anatase-phase TiO$_2$ in which 1 B and 1 Ta replace Ti atoms in a cell of 8 formula units, lowest-energy configuration found, zero stress, space group P1
functional: DFT (PBEsol)
remark: not checked against measurements
theoretical VBM–CBM gap: 2.24 eV

TiI4 on clean NiAl(110), not dissociated, surface concentration 1.08E14 cm-2
functional: r2SCAN+rVV10
remark: at best metastable, as a reacted form is lower in r2SCAN+rVV10
Bader charge on the adsorbate (net, positive for electron loss): -0.63 e
adsorption-induced work function change: -0.34 eV

cubic carbon (C) (space group Fd$\bar{3}$m), Sc substituting for C at an intrinsic stacking fault (ISF) on (111), q = -1, with respect to the same defect in the bulk
functional: PBEsol on rescaled r2SCAN geometries (VASP)
remark: not checked against measurements
site energy at 0.3 Å from the fault center (hexagonal stacking): -0.937 eV
site energy at 1.8 Å from the fault center (hexagonal stacking): 0.044 eV

Cu at the Σ5 (210)[001] symmetric tilt grain boundary in fcc Ir, 1.21 solute atoms per nm²
functional: r2SCAN meta-GGA
remark: this method missed its lab check
impurity segregation energy at its preferred segregation site, relative to its preferred site in bulk iridium (negative if bound): -0.21 eV

H/Si(111) (1 ML, on-top sites), ordered monolayer of the alkene C20H40 (Si-H* + R-CH=CH2 → Si-CH2CH2R*, R = octadecyl), 5.21 molecules per square nanometre, with 2 in the computational cell
functional: rev-vdW-DF2
remark: this kind of calculation missed its lab check; such tilts were far too large
mean chain tilt from the substrate normal: 39.5 °

a-InZnO (In:Zn = 1:3), Zn atom (bonded to 5 O at 2.00 to 2.17 Å), undefected host, quenched structure no. 1
functional: HSE06 on r2SCAN geometries
remark: such values missed their lab check; a learned potential made the glass
⁶⁷Zn NMR quadrupolar coupling parameter C_Q: 16.8 MHz

[Ga(CH$_5$N)(H$_2$O)$_5$]³⁺(aq), octahedral, singlet, ligand bound by 1 amine N; ligand, in any protonation state: methylamine
functional: B3LYP-D4/C-PCM with no outer waters
O–H distance for the bond involving the most positive hydrogen atom: 0.974 Å
ZPE: 512.4 kJ mol⁻¹
number of atoms directly bonded to the gallium atom: 6

wurtzite AlN with 8.33% Ga on the cation sublattice, zero pressure, one Al$_{44}$Ga$_4$N$_{48}$ SQS
functional: r2SCAN+rVV10
average Born effective charge of Al perpendicular to the c axis: 2.54 e
average Born effective charge of Al along the c axis: 2.69 e
average Born effective charge of Ga perpendicular to the c axis: 2.53 e
average Born effective charge of Ga along the c axis: 2.68 e
average Born effective charge of N perpendicular to the c axis: -2.54 e
average Born effective charge of N along the c axis: -2.69 e

bare Cu(111), ordered monolayer of the phosphonic acid C18H39O3P (R-PO(OH)2 → RPO3* + H2, R = octadecyl), 5.21 molecules per nm², 2 per cell
functional: optB88-vdW on rev-vdW-DF2 geometries
remark: not checked against measurements; noisy by about 0.05 eV
bare-surface work function Φ$_0$: 5.10 eV

Cl_O defect in a-In-Ga-O (In/Ga = 2/1), O site, defect-free cell: d(O–Ga) = 1.85, 2.23 Å, d(O–In) = 2.17, 2.18 Å
functional: r2SCAN meta-GGA
remark: a learned potential made the glass; not checked against measurements; one site in one model
ΔE for filling V_O with ½Cl$_2$ (q = 0 → +1, E$_F$ = E$_{CBM}$, negative if favorable): -2.10 eV
ΔE for filling V_O with ½Cl$_2$ (q = +2 → +1, E$_F$ = E$_{CBM}$, negative if favorable): -1.04 eV

gaseous BBr2, name: boron dibromide
functional: B2GP-PLYP-D3(BJ)//ωB97X-D3(BJ)
remark: not checked against measurements
vertical IP: 8.38 eV
EA_vert: 0.77 eV
adiabatic electron affinity: 1.49 eV
anion vertical detachment energy: 2.38 eV

reaction Rh(EtCp)(chd)(g) → Rh(s) + chd(g) + 7/6 C6H6(g) + H2(g), chd: 1,3-cyclohexadiene
functional: CCSD(T) with measured sublimation enthalpies
ΔH$_r$ at 298 K: 0.32 eV

TiO$_2$ (anatase, (101) surface, no adsorbates), ordered monolayer of the carboxylic acid C13H26O2 (R-COOH → RCOO* + H*, R = dodecyl, H* on a surface anion), 5.17 molecules per square nanometre, with 2 in the computational cell
functional: rev-vdW-DF2
remark: not checked against measurements
reaction energy per molecule relative to the uncoated surface and gas-phase molecules (negative = favorable): -2.13 eV
reaction energy per unit area relative to the uncoated surface and gas-phase molecules (negative = favorable): -11.0 eV/nm²

O vacancy in amorphous In–Ga–Zn–O with a cation ratio In:Ga:Zn of 1:2:1, average over samples
functional: HSE06 (relaxed in HSE06)
remark: a learned potential made the glass; not checked against measurements; the RPA puts such levels lower in energy
energy of the conduction band minimum relative to the (+2/0) transition level, between each charge state's most favourable site: -0.02 eV

clean TiN(100) surface, reaction [C2H5S]* + MoO2Cl2 → Cl* + [C2H5S]MoO2Cl at a full inhibitor layer of ethanethiol (bound by EtSH → C2H5S* + ½ H2; 5.0 per nm²), supercell area 1.78 nm², p$_{gas}$ = 10 Pa
functional: transition-state theory on rev-vdW-DF2//r2SCAN+rVV10
remark: not checked against measurements; an upper limit; other bonds change too; with estimated vibrations
log10(r$_{net}$ / s⁻¹) per site at 250 °C, competing reactions neglected: 4.2
log10(r$_{net}$ / s⁻¹) per site at 400 °C, competing reactions neglected: 4.1
log10(r$_{net}$ / s⁻¹) per site at 550 °C, competing reactions neglected: 4.1

perovskite BaSnO3, (110) film at +2% biaxial strain, space group Cmmm, pseudocubic axes a ≤ b
functional: r2SCAN+rVV10
remark: not checked against measurements
a: 4.138 Å
b-axis lattice constant: 4.139 Å
unit-cell edge length c: 4.203 Å
volume per f.u.: 71.96 Å3
mean interoctahedral B–X–B bond angle: 180.0 °
maximum absolute deviation of the lattice angles α, β, γ from 90°: 1.8 °

gaseous Mn(O2CH), name: (formato)manganese
functional: r2SCAN-D4//ωB97X-D3(BJ)
remark: the quintet is spin-contaminated, so the true gap may differ much
electronic energy at spin multiplicity 5 referenced to multiplicity 7: 0.85 eV

Ta(N(CH3)2)2(NH2) adsorbed on N-terminated ε-TaN(10-11)
functional: rev-vdW-DF2
remark: this method missed its lab check
E$_{form}$ using solid Ta and CH$_4$, NH$_3$ and H$_2$ gases as references: -0.27 eV

a-HfO$_2$ (6.7 OH/nm²), inhibitor layer of diethyl disulfide (bound by Et2S2 → Et2S2*), surface cell area 1.19 nm²
functional: rev-vdW-DF2//r2SCAN+rVV10
remark: r2SCAN+rVV10 missed its lab check on layers' densities and losses; one more molecule would fit; one patch of a glass that a learned potential made; this layer may not form
reaction energy per additional molecule on increasing the coverage from 0 to 0.8 nm⁻²: -1.08 eV
reaction energy per additional molecule on increasing the coverage from 0.8 to 1.7 nm⁻²: -0.52 eV

bare CoSi2(111), ending in a Si-Co-Si trilayer, C atom (bonded to 3 C and N; C-C 1.52 to 1.53 Å, C-N 1.55 Å) of intact adsorbed SiH2(NHtBu)2, coverage 0.91 per nm²
functional: PBEsol ΔSCF on r2SCAN+rVV10 geometries
remark: not checked against measurements; at best metastable, as a reacted form is lower
core-level C 1s binding-energy shift (relative to C bonded to N and 3 C in gaseous SiH2(NHtBu)2, after adding the adsorbate-free surface's work function): 0.06 eV

amorphous mixed oxide of indium, gallium and zinc in the atomic proportions 1:3:6, O atom (bonded to 1 In and 3 Zn; 3.98 Å from the defect) at interstitial H (charge -1; as a hydroxyl; nearest metals Zn at 2.4 Å, Zn at 2.5 Å, Ga at 2.8 Å, Ga at 2.9 Å and Zn at 2.9 Å)
functional: LAK on r2SCAN geometries
remark: such values missed their lab check; a learned potential made the glass; it may ionize in a larger cell; metals trap two of the electrons, and in HSE06 such forms are almost never as stable as charge +1
NQCC C_Q for ¹⁷O: -3.30 MHz

NH$_2$/NH-terminated amorphous Si$_3$N$_4$ (4.3 NH$_2$/nm², 4.3 NH/nm²), reaction N-H* + HfCp2Me2 → N-Hf(C5H5)2Me* + CH4 (HfCp2Me2 = bis(cyclopentadienyl)dimethylhafnium), surface cell area 1.16 nm²
functional: rev-vdW-DF2//r2SCAN+rVV10
remark: not checked against measurements; its edge-sharing tetrahedra may be unusually reactive; one patch of a glass that a learned potential made; the slab has a lower form
reaction energy from the separated reactants to the adsorbed products: -1.87 eV
reaction energy between isolated reactants and isolated products: -1.70 eV
desorption energy E$_{des}$ of the gas-phase product: 0.18 eV

hydrolysis of the Si–O bond in SiH(OH)$_2$–OSiH$_3$ (hydrogen silsesquioxane cluster model) in water, pure water, 3 explicit water molecules added, via the associative pathway
functional: ωB97M-V/SMD//B3LYP-D4
remark: this method missed its lab check; the change with temperature is unreliable
activation free energy at 80 °C (largest rise from the reactants or any earlier minimum): 92.9 kJ mol⁻¹
lg(k/s⁻¹) per bond from Eyring theory in pure H2O at 80 °C: -0.9
activation free energy at 160 °C (largest rise from the reactants or any earlier minimum): 108.7 kJ mol⁻¹
lg(k/s⁻¹) per bond from Eyring theory in pure H2O at 160 °C: -0.2

hexagonal tantalum disilicide (TaSi$_2$) (space group P6$_2$22), Mn diffusion via vacancies, substitutional on the Ta site, paired with a Ta vacancy, chemical potentials limited by the elemental phases or spontaneous vacancy formation, competing compounds neglected
functional: r2SCAN meta-GGA
remark: this method missed its lab check; an upper bound; a lower path may be missing; diffusion in real samples may be far faster
diffusion activation energy at the equilibrium vacancy concentration under Ta-rich conditions: 9.03 eV
diffusion activation energy at the equilibrium vacancy concentration under Si-rich conditions: 7.65 eV

SrNi2Ge2 (space group I4/mmm), r2SCAN structure
functional: HSE06 + Boltzmann transport with a constant mean free path
remark: not checked against measurements
three-axis-averaged transverse orbital Δρ/ρ(0) at Bℓ = 100 T nm (ℓ the mean free path): 1.4 %
three-axis-averaged transverse orbital Δρ/ρ(0) at Bℓ = 1000 T nm (ℓ the mean free path): 33 %
longitudinal orbital MR ratio [ρ(B) − ρ(0)]/ρ(0) at Bℓ = 100 T nm, three-axis mean: 0.80 %
longitudinal orbital MR ratio [ρ(B) − ρ(0)]/ρ(0) at Bℓ = 1000 T nm, three-axis mean: 14 %

the reaction Ru(tmm)(CO)3* → Ru(CO)3* + tmm* on Ru(0001) precovered with 7.5 NH per nm², 1.59 nm² cell, tmm: trimethylenemethane
functional: RPBE//rev-vdW-DF2
remark: the barrier may be too high, as the path starts above the reactants' lowest state; DFT didn't follow the whole path; the reactant is unbound in this method, so this means little
activation energy from the adsorbed reactant: 1.55 eV

the gas-phase reaction Rh(allyl)(chd) + NH3 → Rh(NH2)(chd) + propene, chd: 1,3-cyclohexadiene
functional: PBE0-D3(BJ)
modulus of the imaginary harmonic frequency of the transition structure: 1073 cm-1
transition-state N-H bond length (bond being broken): 1.433 Å
transition-state Rh-C bond length (bond being broken): 3.485 Å
C-H distance of the forming bond at the TS: 1.288 Å
Rh-N distance of the forming bond at the TS: 2.040 Å

Ir(CH$_2$CHCH$_2$)(CO)$_3$* -> Ir(CH$_2$CCH$_2$)(CO)$_3$* + H* on IrSi(011) with Si termination, in the b < a < c setting
functional: harmonic transition-state theory on optB88-vdW//rev-vdW-DF2
remark: the same calculation in rev-vdW-DF2 missed its lab check on barriers
log10 k$_f$(200 °C) in s⁻¹: -0.3
log10 k$_f$(300 °C) in s⁻¹: 2.1
log10 k$_f$(400 °C) in s⁻¹: 3.8
log10 of the site-normalized backward rate constant in s⁻¹ at unit coverages, 300 °C: 0.0
log10 of the reactive sticking coefficient at 300 °C: 0.0

hydroxylated α-Al2O3(0001), with 15.3 bridging OH per nm², Cl atom (in AlCl2; bonded to Al; accepting an H bond from O; one of 2 alike) of the adsorbed product of the step O-H* + AlCl3 → O-AlCl2* + HCl, coverage 0.73 per nm²
functional: r2SCAN ΔSCF on r2SCAN+rVV10 geometries
remark: its lab check passed, but had no case like this; the product may have lower forms
Cl 2p3/2 XPS peak position on a binding-energy scale zeroed at the adsorbate-free surface's vacuum level and calibrated with one measured line: 202.37 eV

HfSiO$_4$/Si(001), model's 3 O atoms bonded to two Si and one Hf in the amorphous HfSiO4 in a stack
functional: PBEsol on HSE06 geometries
remark: atoms' shifts narrowly missed their lab check; one small model of the interface
average initial-state O 1s core-level shift relative to the mean binding energy inside the amorphous HfSiO$_4$: 1.14 eV
lower end of the range of initial-state O 1s binding energy shifts from the average line inside the amorphous HfSiO$_4$: 0.83 eV
maximum initial-state O 1s binding energy minus the corresponding average inside the amorphous HfSiO$_4$: 1.30 eV

AlCl3 adsorbed on Ge(111), with one Cl on each top Ge atom, coverage 0.80 per nm², intact
functional: ωB97M-V//r2SCAN+rVV10
remark: not checked against measurements; counts from the monomer, though the vapour can be largely dimers
adsorption energy (negative if bound): -0.37 eV

gas-phase dissociative electron attachment e⁻ + CuCl(CNMe) → Cu(CNMe)⁻ (as loosely held pieces) + Cl, CNMe: methyl isocyanide
functional: PBE0-D3(BJ)//ωB97X-D3(BJ)
remark: not checked against measurements
thermochemical reaction threshold ΔE(0 K): 4.38 eV